First-principles data

1. Sr2GeO4 (#40), -3% biaxial strain in the (010) plane, other dimensions held: PBEsol energy relative to the unstrained cell 18.02 meV/atom, mean in-plane stress, positive in tension -6.820 GPa
2. TiLaSiGe2 (#119): LDA volume 19.0 Å³ per atom
3. ZnPd2Sc3 (#123): PBEsol bulk modulus 107 GPa
4. ordered Hg0.5Cd0.5Te (#26): r2SCAN lowest optical phonon at the zone centre (negative if imaginary) 18.29 cm⁻¹, mean lattice thermal conductivity at 300 K 1.024 W/(m K), mean lattice thermal conductivity at 300 K with a single isotope of each element 1.027 W/(m K)
5. KTlI2 (R3m), +1.5% uniaxial strain along [11-20]: SG4 (remark: without LO-TO splitting) highest zone-center phonon 105 cm⁻¹
6. Sc4As3S (Cmmm): optB86b-vdW density of states within about 0.2 eV of the Fermi level 0.248 states/eV per atom
7. Cu2STe (R3m): r2SCAN formation energy -0.15 eV per atom
8. ordered Sc0.5Al0.5N (#129): LDA volume 9.6 Å³ per atom